{"compound": "an O vacancy near the interface of amorphous Al2O3 on amorphous InGaZn4O7", "system": "3.0 Å into the amorphous Al2O3 from interface 2, at a site bonded to 3 Al", "method": "HSE06 hybrid DFT", "remark": "one site in one model; shallow levels aren't counted; includes a wider rearrangement of the stack; a lower structure may be missing", "most stable charge state over the full E_F range of the a-InGaZn4O7 bandgap [e]": 2}
{"compound": "oxygen vacancy with incorporated hydrogen near the interface between amorphous HfO2 and the amorphous InGaZn4O7 beneath it", "system": "5.4 Å from interface 1 on the amorphous HfO2 side", "method": "r2SCAN meta-GGA", "remark": "one site in one model; shallow levels aren't counted; the passivant doesn't stay bonded at the defect; the defect moves or rebonds away from this site", "most stable charge state over the full E_F range of the a-InGaZn4O7 bandgap [e]": 3}